Q: What does one-shot HSE06 on r²SCAN+rVV10 orbitals and geometries give for a free-standing (001) slab of polar orthorhombic (Pca21) HfO₂ with 4 cation layers (bulk P along [001], H₂O surface density of 2 per 26 Å² on each of the two faces) (remark: the same calculation in r2SCAN+rVV10 missed its lab check; includes the effect of the field from its faces' net charge; it may have no barrier to the lower form; rough, as the bare film leaves this phase; only metastable)?
A: The E_ads per H₂O on the clean slab (negative if exothermic) is -1.078 eV.

Task: estimate the PBEsol on r²SCAN+rVV10 geometries result for a free-standing (101) slab of polar orthorhombic (Pca21) Hf₀.₅Zr₀.₅O₂ with 8 cation layers (P_s along c, interleaved Hf and Zr atomic layers, double-sided H₂O adsorption, 4 per side per 37 Å² cell) (remark: the same calculation in r2SCAN+rVV10 missed its lab check; includes the effect of the field from its faces' net charge; it may have no barrier to the lower form; only metastable).
Answer: E_ads per H₂O on the clean slab (negative if exothermic) -1.299 eV

Task: estimate the r²SCAN+rVV10 result for a free-standing (001) film of 6 cation layers cut from polar orthorhombic (Pca21) ZrO2 (polar axis c, with 3 H2O taken up on each face and 1 × (H⁺ taken off on the positive face and H⁺ added on the negative face) per 27 Å² cell) (remark: not checked against measurements; rough, as the bare film leaves this phase).
Answer: ΔE_ads per cell for H₂O on the clean film (negative for exothermic adsorption) -8.194 eV